Calculated properties

1. CrF<sub>6</sub>Fe (P312, no. 149), temperature: 300: Boltzmann equation in the hybrid HSE06 average phonon linewidth-to-frequency ratio at 300 K from the Boltzmann transport equation with HSE06 1.48 %, off-diagonal share of the lattice thermal conductivity at 300 K in an HSE06 BTE calculation 2.35 %